DFT results

Crystal	Space group	Case	Method	Remark	Result
ordered TiS0.5Se0.5Te	P3m1	-	rVV10	-	lowest optical-branch frequency at the BZ center (negative for an imaginary mode) 16.53 1/cm
YSc5AlN7	R3m	under uniaxial strain of -3% in the [1-100] direction	HSE	-	calculated VBM–CBM gap 0.90 eV
BaRhAg2	R-3m	-	BEEF-vdW	-	ΔEf -0.08 eV/atom
NaLiSrSiO4	I-4	-3% biaxial strain in the (001) plane	r2SCAN+D4	-	lowest optical-branch frequency at the BZ center (negative for an imaginary mode) 143.5 1/cm; average ε∞ 2.813; long-wavelength index of refraction (isotropic average) 1.677; Δn (ne − no) 0.015
Sn5Ge4Si	Imm2	-	HSE	-	average volume per atom 28.3 Å3/atom
Tl5P3S3	Pmm2	-	B1WC	doubtful: the run may have ended in a false, metastable or unconverged electronic or spin state	calculated VBM–CBM gap 0.31 eV
cubic CaSiO3 perovskite	-	under uniaxial strain of -1% in the [001] direction	DFT-LDA	-	calculated minimum direct band gap 5.492 eV
CsSrTlI6	P312	-	GGA-PBEsol	-	elastic stiffness constant C33 5.58 GPa; elastic stiffness constant C44 3.78 GPa; isotropic Poisson ratio (VRH) 0.390; polycrystalline longitudinal sound velocity 1.502 km/s; polycrystalline transverse sound velocity 0.638 km/s; Debye characteristic temperature from elastic data 57.56 K